Calculated properties

Compound & Symmetry & Case & Method & Remark & Isotropic ²⁷Al hyperfine coupling a [MHz] & Axial ²⁷Al hyperfine coupling b (A∥ = a + 2b) [MHz] \\
\hline
wurtzite AlN & P63mc & Ca on Al's site next to interstitial H, charge -1, spin 1/2, about Cs symmetry, nucleus: Al with 4 N at 1.85 to 1.94 Å and 1 H at 2.00 Å, 2.0 Å from the atom with the most spin, mean of 2 alike & PBEsol on HSE06 geometries & this charge is never the stable one; the isotropic part lacks core polarization & 0.23 & 1.16 \\